Calculations on intact adsorbed iPrOH on α-quartz SiO2(0001) with 9.7 geminal silanols per nm² (coverage 0.70 per nm²) with r2SCAN on r2SCAN+rVV10 geometries yield a shift of the vacuum level by the adsorbate (relative to the adsorbate-free surface) of -0.21 eV.
With optB88-vdW on rev-vdW-DF2 geometries, we obtain for an ordered monolayer of the carboxylic acid C7H6O2 (R-COOH → RCOO* + H*, R = phenyl, H* on a surface anion) on bare β-Ga2O3(010) (areal density 2.91 nm⁻², 2-molecule supercell) (remark: not checked against measurements; the uncoated surface has a lower, rebuilt form) a reaction energy per molecule (from the uncoated surface and the gas, negative if favourable) of -3.04 eV.
With r2SCAN, we obtain for Ag on Mg's site in MgO in Fm-3m (net spin 1 μB at charge +2 and 2 μB at charge +1) (remark: one charge would lose its carrier to a band; such energies were too low in their lab check) a vertical emission energy if radiative (electron capture at charge +2) of 4.77 eV and a vertical photoionization energy (hole release from charge +2) of 0.92 eV.
With r2SCAN, we obtain for Au_i in wurtzite BeO a distance from the Au atom to its nearest neighbour, O (charge +4) of 1.97 Å, a distance from the Au atom to its nearest neighbour, O (charge +3) of 1.88 Å, a distance from the Au atom to its nearest neighbour, O (charge +2) of 1.92 Å and a distance from the Au atom to its nearest neighbour, O (charge +1) of 1.89 Å.
With r2SCAN, we obtain for Cl at the (11-23)[1-100] symmetric tilt grain boundary in hcp Ru (substituting for Ru 1.4 Å from the boundary plane, one solute atom per 0.83 nm²) (remark: this method missed its lab check) a segregation energy from a substitutional site in bulk Ru (negative if bound) of -1.18 eV.
With RPBE//r2SCAN+rVV10, we obtain for the removal of one surface atom as TiO2(g) on C54-TiSi2(001), restructured from the clean surface, after adsorbing 11.5 O per nm² (surface area of 1.57 nm² per cell) (remark: not checked against measurements; a rebuilt layer, which a real surface needn't reach; an upper bound; r2SCAN+rVV10's magnetism here may be an artefact) a removal energy (at the easiest site found, with any ligands taken from the surface) of 5.61 eV.
With HSE06 ΔSCF on r2SCAN+rVV10 geometries, we obtain for a surface Hf atom (bonded to 6 O, and to F of the adsorbate; 1.0 Å below the adsorbate-free surface's top heavy atom; Hf-O 2.06 to 2.27 Å, Hf-adsorbate F 1.99 Å; one of 2 alike) beside reacted NF3 (split into NO (with O from the slab, on O) and 3 × F (on Hf)) on HfO2(001) (monoclinic, hydroxylated, bridging OH at 7.6 nm⁻²) (adsorbate coverage of 0.95 per nm²) (remark: its lab check passed, but had no case like this; its calibration, in a metal, may not carry over; other products may be lower; less sure for a transition metal in a compound) a core-level Hf 4f7/2 binding energy (from the vacuum level of the adsorbate-free surface, calibrated to one measured line) of 21.91 eV.
Calculations on an O atom (bonded to 2 In and 2 Zn; 3.57 Å from the defect) at an O vacancy with one H 3.4 Å away (charge -1; as H on metal; the missing O was bonded to 1 In, 1 Ga and 2 Zn; the metals nearest to the vacant site are In at 1.4 Å, In at 2.1 Å, In at 2.1 Å, Zn at 3.0 Å and Ga at 3.4 Å) in amorphous In-Ga-Zn oxide (In:Ga:Zn = 4:2:3) with LAK on r2SCAN geometries (remark: such values missed their lab check; a learned potential made the glass; metals trap two of the electrons, and in HSE06 such forms are almost never as stable as charge +1) yield a quadrupole coupling C_Q of ¹⁷O of -3.01 MHz.
Calculations on the reaction Al-N + H2 → Al-H + H-N of one molecule with one Al-N bond in Al3O3N (amorphous) (attack at Al bearing 1 O and 3 N, at one 1.92 Å bond selected for a low-energy TS, leaving N attached to 4 Al with its other bonds at 101°, 106° and 133° to this one) with transition-state theory on r2SCAN+rVV10 (remark: not checked against measurements; a learned potential made the glass; other bonds change too; may be several orders of magnitude too high; the search is unsure in glasses with a metal; no tunnelling or back reaction) yield a log10 of the rate constant in s⁻¹ (once the molecule is beside the bond, 25 °C) of -0.6 and a log10 of the rate per bond in s⁻¹ (in equilibrium with the gas at 1 bar, 25 °C) of -19.8.
Calculations on one impact of a neutral 25 eV Ar atom on Si0.5Ge0.5(100)-(2×1), with one Cl on each dimer atom (incident along the normal, aimed at a point 0.1 Å from the highest atom, which is Cl, on a line that passes 0.10 Å from Cl 2.0 Å above the top and 0.75 Å from Ge at the top, slab at 0 K) with PBEsol on r2SCAN geometries (remark: not checked against measurements; not converged with the k-mesh; one trajectory, not a mean) yield a lasting energy change (of the relaxed slab and whatever left it, at rest, over the untouched slab and the free projectile) of 5.58 eV.
With PBEsol on r2SCAN+rVV10 geometries, we obtain for a shorted metal-ferroelectric-metal structure of Pca2_1 Hf0.5Zr0.5O2(001) with N-terminated TiN(111) as top and bottom electrodes (8 cation planes (ordered alloy), rock-salt TiN under strain to fit the film, abrupt single-domain interfaces, polarization taken relative to cubic fluorite, top interface missing 1/2 O per outermost cation, polarized away from the top interface) (remark: not checked against measurements; an electrode reconstructed in the reference capacitor; includes any change in the interface's reconstruction) an energy change from the stoichiometric interface (relative to O2 at 0 K, uncorrected) of 1.60 eV per O removed.
Calculations on an In atom (bonded to 5 O at 2.05 to 2.47 Å) in amorphous In-Zn oxide (In:Zn = 5:1) (defect-free, quenched sample 7) with LAK on r2SCAN geometries (remark: such values missed their lab check, which had only other elements; a learned potential made the glass) yield a quadrupole coupling C_Q of ¹¹⁵In of 255 MHz.
With LAK ΔSCF on r2SCAN geometries, we obtain for an O atom (neighbours Ga at 1.88 Å (which has 4 O), Zn at 1.91 Å (4 O), Zn at 1.94 Å (4 O), Zn at 2.35 Å (4 O); 2.41 Å from the defect) at interstitial H (charge -1; as H on metal; nearest metals Zn at 1.7 Å, Ga at 1.8 Å, Zn at 2.6 Å, Ga at 2.7 Å and Zn at 2.7 Å) in amorphous Ga-Zn mixed oxide with a molar Ga-to-Zn ratio of 1:1 (remark: not checked against measurements; a learned potential made the glass; usually not the lowest form at this charge; without the cell's charged background, about 0.2 eV higher per unit of positive charge) a core-level O 1s binding-energy shift (relative to its element's mean in the defect-free film) of -0.55 eV.
With binary-encounter-Bethe (BEB) theory on G0W0 levels//ωB97X-D3(BJ), we obtain for gaseous GeH2(NCMe) (name: (acetonitrile)dihydridogermanium) (remark: not checked against measurements) an electron energy at the peak of the ionization cross section of 62 eV.
With HSE06, we obtain for oxygen vacancy with incorporated hydrogen near the interface between amorphous Al2O3 and the amorphous SiO2 beneath it (at a depth of 1.2 Å in amorphous Al2O3 from interface 2) (remark: one site in one model; this method missed its lab check) a transition level above valence band of amorphous Al2O3 (+1/-1) of 4.17 eV.
With r2SCAN+rVV10, we obtain for a neutral In atom on Si's site in clean Si(001)-2×1, strained by +1.5% in its plane (2.44 nm² cell) (remark: a bare dimer is flat rather than buckled in some state; on this stretched face a flat dimer may be lower) a mean length of the In atom's bonds to the host (in the top atomic layer) of 2.57 Å, a mean length of the In atom's bonds to the host (in the third atomic layer (between the dimer rows)) of 2.56 Å, a mean length of the In atom's bonds to the host (in the fourth atomic layer (between the dimer rows)) of 2.56 Å, a mean length of the In atom's bonds to the host (in the sixth atomic layer) of 2.54 Å and a mean length of the In atom's bonds to the host (in the ninth atomic layer) of 2.54 Å.
Calculations on gaseous Y(iPr-fmd)3 (name: tris(N,N'-diisopropylformamidinato)yttrium) with ωB97M-V//ωB97X-D3(BJ) (remark: not checked against measurements) yield a vertical ionization energy of 7.21 eV and an adiabatic ionization energy of 6.81 eV.
Calculations on C_i point defect near the interface of a-Al2O3 on a-InGa3Zn2O8 (0.8 Å into the amorphous InGa3Zn2O8 from interface 2, bonded to 1 Ga + 2 O at charge +2, bonded to 1 Ga + 1 In + 1 O at charge 0, Fermi level at the VBM of amorphous InGa3Zn2O8, against graphite) with HISS (remark: one site in one model; not checked against measurements) yield a formation energy (charge +1) of -0.22 eV and a formation energy (charge 0) of 3.34 eV.
Calculations on the Zn_Ga–Te_As pair in zinc-blende GaAs (charge 0, atom: Zn with 3 As at 2.41 Å and 1 Te at 2.68 Å, part of the defect) with r2SCAN ΔSCF (remark: such values missed their lab check, which had only other elements; one k-point can split like atoms by about 0.3 eV) yield a core-level Zn 2p binding-energy shift (relative to Zn on Ga's site at charge -1) of 0.47 eV, an initial-state part of the Zn 2p shift (relative to Zn on Ga's site at charge -1) of 0.46 eV and a final-state (screening) part of the Zn 2p shift (relative to Zn on Ga's site at charge -1) of 0.01 eV.
With HSE06, we obtain for silicon substituting for hafnium together with added hydrogen near the amorphous HfO2/amorphous InGaZnO4 interface (at a depth of 2.6 Å in amorphous HfO2 from interface 1) (remark: one site in one model; includes a wider rearrangement of the stack; not checked against measurements) a binding energy (positive if bound) relative to interstitial H 5.6 Å into the amorphous HfO2 (Fermi level at the VBM of amorphous InGaZnO4) of -0.12 eV and a binding energy (positive if bound) relative to interstitial H 5.6 Å into the amorphous HfO2 (Fermi level at mid-gap of amorphous InGaZnO4) of -0.12 eV.
With r2SCAN with semicore states, we obtain for an O atom (bonded to 1 In and 2 Ga at 1.88 to 2.21 Å) in amorphous In-Ga-Zn oxide (In:Ga:Zn = 3:2:1) (defect-free, quenched sample 6) (remark: such values missed their lab check; a learned potential made the glass) a quadrupole coupling C_Q of ¹⁷O of 5.19 MHz.
With r2SCAN, we obtain for an O atom (neighbours In at 2.08 Å (which has 4 O), In at 2.26 Å (4 O), In at 2.26 Å (6 O); 2.29 Å from the defect) at an O vacancy (charge 0; the missing O was bonded to 4 In; nearest metals In at 1.8 Å, In at 1.9 Å, In at 2.3 Å, In at 2.8 Å and Zn at 3.8 Å) in amorphous multicomponent oxide with In, Ga and Zn cations in a mole ratio of 3:1:1 (remark: such values missed their lab check; a learned potential made the glass; the structure isn't a minimum in HSE06; includes a lasting rearrangement of the glass) a quadrupole coupling C_Q of ¹⁷O of 6.47 MHz and a field-gradient asymmetry η of 0.33.
Calculations on an O atom (bonded to 3 In and 1 Ga; 3.58 Å from the defect) at interstitial H (charge +1; as a hydroxyl; nearest metals Ga at 2.2 Å, Ga at 2.5 Å, In at 2.7 Å, In at 2.8 Å and Ga at 2.8 Å) in amorphous In-Ga mixed oxide with a molar In-to-Ga ratio of 2:1 with r2SCAN (remark: not checked against measurements; a learned potential made the glass; without the cell's charged background, about 0.2 eV higher per unit of positive charge; with the core hole its sign may differ) yield an initial-state O 1s binding-energy shift (relative to its element's mean in the defect-free film) of 0.30 eV and an initial-state O 1s binding-energy shift (relative to the same atom without the defect) of 0.19 eV.
Calculations on an ordered monolayer of the silanetriol C11H26O4Si (O-H* + R-Si(OH)3 → O-Si(OH)2R* + H2O, R = 11-hydroxyundecyl) on 4H-SiC(0001) with one OH on every top-layer Si atom (areal density 4.07 nm⁻², 1-molecule supercell) with rev-vdW-DF2 (remark: this kind of calculation missed its lab check; on the hexagonally stacked one of this polytype's two terraces; the silanes aren't cross-linked) yield a monolayer thickness (from the uncoated surface's top atom to the molecules', not counting H) of 13.0 Å.
Calculations on gaseous Nb(NtBu)H3 (name: (tert-butylimido)trihydridoniobium) with binary-encounter-Bethe (BEB) theory on G0W0 levels//ωB97X-D3(BJ) (remark: not checked against measurements) yield a total electron-impact ionization cross section at 12 eV of 0.843 Å², a total electron-impact ionization cross section at 15 eV of 3.41 Å², a total electron-impact ionization cross section at 20 eV of 8.30 Å², a total electron-impact ionization cross section at 30 eV of 14.7 Å², a total electron-impact ionization cross section at 50 eV of 19.6 Å² and a total electron-impact ionization cross section at 70 eV of 20.4 Å².
Calculations on an O atom (bonded to 1 In and 2 Ga; 3.63 Å from the defect) at interstitial H (charge -1; as H on metal; nearest metals Ga at 1.8 Å, In at 2.1 Å, Ga at 2.5 Å, Zn at 2.6 Å and Ga at 2.6 Å) in amorphous In-Ga-Zn oxide (In:Ga:Zn = 1:3:2) with r2SCAN (remark: such values missed their lab check; a learned potential made the glass; usually not the lowest form at this charge) yield a quadrupole coupling C_Q of ¹⁷O of 4.91 MHz and a field-gradient asymmetry η of 0.07.
With PBEsol on rescaled r2SCAN geometries, we obtain for a suspended (100)-oriented film, 0.84 nm in thickness, of ScAl in Pm-3m (5 atomic layers, symmetric Al termination) (remark: not checked against measurements) an excess energy over the bulk crystal (0 K, surplus atoms referred to Al metal) of 0.354 eV/atom and an excess energy per nominal surface area (0 K, surplus atoms referred to Al metal) of 1.27 J/m².
Calculations on atomic N on the W(110) surface (the most weakly bound atom of an adsorbed layer of 10.5 N atoms/nm² (6 per cell), with the others left on the surface, most stable site) with rev-vdW-DF2 yield a vibrational frequency of N in the fixed host (lowest of three modes) of 428 cm⁻¹, a vibrational frequency of N in the fixed host (middle of three modes) of 535 cm⁻¹ and a vibrational frequency of N in the fixed host (highest of three modes) of 642 cm⁻¹.
Calculations on SiH3N(CH3)2* → N(CH3)2* + SiH3* on Si-terminated CoSi2(111) with 6.3 CH2CHCH2 nm⁻² preadsorbed (in-plane cell area 1.12 nm²) with harmonic transition-state theory on rev-vdW-DF2 (remark: this method missed its lab check on clean surfaces' barriers; the barrier may be too high, as the path starts above the reactants' lowest state; the surface itself rearranges; the layer rearranges into a higher form than its reference, and a lower one may exist; the search may have missed a lower arrangement of the layer; the barrier may be too low, as DFT didn't follow the whole path; a lower path may have been missed; may be too fast, as any rise to the separated fragments isn't counted) yield a log10 of the reaction probability per collision from the gas (300 °C, if the layer doesn't block it) of -66.8.
With LAK ΔSCF on r2SCAN geometries, we obtain for an O atom (neighbours Zn at 1.92 Å (which has 4 O), Ga at 1.95 Å (4 O), In at 2.19 Å (5 O), In at 2.46 Å (6 O); 2.85 Å from the defect) at an O vacancy (charge 0; the missing O was bonded to 1 In and 2 Ga; nearest metals Ga at 1.6 Å, In at 1.7 Å, Ga at 2.2 Å, Zn at 2.9 Å and In at 3.1 Å) in amorphous multicomponent oxide with In, Ga and Zn cations in a mole ratio of 2:3:1 (remark: not checked against measurements; a learned potential made the glass) a core-level O 1s binding-energy shift (relative to its element's mean in the defect-free film) of 0.48 eV.
Calculations on the reaction Ge-O + CH3OH → Ge-OCH3 + H-O of one molecule with one Ge-O bond in GeO2 (amorphous) (single 1.77 Å bond picked for low TS energy, attacked Ge 4-fold coordinated by O, leaving O 2-fold coordinated by Ge, bond angle at that O 124°) with r2SCAN+rVV10 (remark: barely checked against measurements; a learned potential made the glass; other bonds change too; probably about 0.2 eV too low, to judge by coupled cluster on molecules; includes the molecule's move from another atom, where it may react more easily) yield an activation barrier (from the molecule's lowest state beside the bond) of 0.80 eV.
With r2SCAN with a full core hole, we obtain for an O atom (neighbours Ga at 1.84 Å (which has 4 O), Ga at 1.88 Å (3 O), In at 2.07 Å (5 O); 2.97 Å from the defect) at an O vacancy (charge 0; the missing O was bonded to 1 In, 1 Ga and 1 Zn; nearest metals Ga at 1.5 Å, Zn at 1.7 Å, In at 2.3 Å, Zn at 3.0 Å and Zn at 3.2 Å) in low-density amorphous InGaZnO4 (5.24 g/cm³) (smeared by 1 eV, energy axis anchored to the peak position measured for ZnO) (remark: not checked against measurements; a learned potential made the glass; the structure isn't a minimum in HSE06) a peak cross-section of the O K-edge absorption (1st of 3 peaks) of 0.97 Mb, a peak cross-section of the O K-edge absorption (2nd of 3 peaks) of 1.05 Mb and a peak cross-section of the O K-edge absorption (3rd of 3 peaks) of 0.44 Mb.